Task: estimate the r²SCAN result for CeOs2B2 (Fddd).
Answer: largest atomic moment 0.54 μB, magnetisation 0.07 T, size of the spin polarisation at Fermi level 66 % and lead of parallel spins over the best other order 2 meV per magnetic atom

Q: What does r²SCAN+rVV10 give for thallium hafnium bromide (Fm-3m, cubic)?
A: The density is 6.28 g/cm³, the energy above competing phases is 11 meV/atom and the cohesive energy is 3.60 eV/atom.

Task: estimate the r²SCAN result for Er₃OsSi₂ (P6₃/mcm, hexagonal).
Answer: formation energy -0.6 eV/atom

Q: What does r²SCAN+U, with Eu²⁺ and U = 5 eV give for Eu3PI3 (R-3c)?
A: The position of the lowest empty 4f level by r2SCAN+U is 9.0 eV and the position of the highest filled 4f level by r2SCAN+U is -1.5 eV.

Q: What does vdW-DF3-opt2 give for La3Te2I2 (R-3m)?
A: The formation energy is -1.5 eV/atom.

Q: What does r²SCAN give for TaRuP (P-62m, hexagonal)?
A: The formation energy is -0.8 eV/atom.

Q: What does r²SCAN give for Fe₈Rh₃Al (Imm2, orthorhombic)?
A: The energy above competing phases is 36 meV/atom, the cohesive energy is 5.04 eV/atom and the states at Fermi level is 0.40 per eV per atom.

Q: What does GGA-PBE give for FeTlAs (P4/mmm, tetragonal)?
A: The calculated band gap is 0.0 eV.

Task: estimate the r²SCAN+U result for MnFe₂O₂F₄ (P-42₁m, tetragonal).
Answer: volume 12 Å³/atom

Q: What does GGA-PBE give for Mg₄V₄B₆O₅ (R-3m, rhombohedral)?
A: The formation energy is -1.6 eV/atom.

Q: What does r²SCAN+rVV10 give for NaRuP₃ (P2₁3, cubic)?
A: The formation energy is -0.4 eV/atom.

Q: What does r²SCAN give for CsNaSn2 (P21/c) (no spin)?
A: The volume is 40 Å³/atom.

Measurements on Pd3P2S8 (P-3m1) find an optical gap of 2.2 eV (trigonal, approximate).
Q: What does HSE give for palladium thiophosphate (P-3m1, trigonal)?
A: The calculated band gap is 2.6 eV.

Q: What does r²SCAN give for Li₅CrMn₃Sb₄ (Cm, monoclinic)?
A: The density is 4.53 g/cm³ and the cohesive energy is 2.87 eV/atom.

Task: estimate the HSE result for Cs2KYI6 (Fm-3m).
Answer: calculated band gap 4.3 eV

Task: estimate the r²SCAN result for CsAu2Sb (I41/amd).
Answer: volume 39 Å³/atom